First-principles data

Task: estimate the DFT (r2SCAN) result for Ru2BaO6 (P-31m).
Answer: one-dimensional rms displacement of Ba atoms at 298 K 0.100 Å, one-dimensional rms displacement of Ru atoms at 298 K 0.075 Å and one-dimensional rms displacement of O atoms at 298 K 0.099 Å

Q: What does r²SCAN+rVV10 give for WCu2Te4 (P-42m)?
A: The one-dimensional rms displacement of Cu atoms at 298 K is 0.126 Å, the one-dimensional rms displacement of W atoms at 298 K is 0.098 Å and the one-dimensional rms displacement of Te atoms at 298 K is 0.123 Å.

Q: What does r²SCAN+U give for Ba3FeRhO6 (R-3c)?
A: The one-dimensional rms displacement of Ba atoms at 298 K is 0.079 Å, the one-dimensional rms displacement of Fe atoms at 298 K is 0.070 Å, the one-dimensional rms displacement of Rh atoms at 298 K is 0.060 Å and the one-dimensional rms displacement of O atoms at 298 K is 0.086 Å.

Task: estimate the DFT (r2SCAN) result for PdMg2O4 (Imma).
Answer: one-dimensional rms displacement of Mg atoms at 298 K 0.072 Å, one-dimensional rms displacement of Pd atoms at 298 K 0.054 Å and one-dimensional rms displacement of O atoms at 298 K 0.071 Å

Task: estimate the r²SCAN+rVV10 result for Ca5TeSe4 (I4/m).
Answer: one-dimensional rms displacement of Ca atoms at 298 K 0.100 Å, one-dimensional rms displacement of Te atoms at 298 K 0.090 Å and one-dimensional rms displacement of Se atoms at 298 K 0.093 Å

Task: estimate the r²SCAN+U result for MoSnInO6 (P4_2nm).
Answer: one-dimensional rms displacement of In atoms at 298 K 0.063 Å, one-dimensional rms displacement of Sn atoms at 298 K 0.057 Å, one-dimensional rms displacement of Mo atoms at 298 K 0.054 Å and one-dimensional rms displacement of O atoms at 298 K 0.075 Å

Q: What does DFT (r2SCAN) give for chalcopyrite zinc germanium diphosphide (I-42d)?
A: The one-dimensional rms displacement of Zn atoms at 298 K is 0.093 Å, the one-dimensional rms displacement of Ge atoms at 298 K is 0.078 Å and the one-dimensional rms displacement of P atoms at 298 K is 0.080 Å.

Task: estimate the DFT (r2SCAN) result for YLiSiO4 (P2_1/c).
Answer: one-dimensional rms displacement of Li atoms at 298 K 0.110 Å, one-dimensional rms displacement of Y atoms at 298 K 0.065 Å, one-dimensional rms displacement of Si atoms at 298 K 0.064 Å and one-dimensional rms displacement of O atoms at 298 K 0.081 Å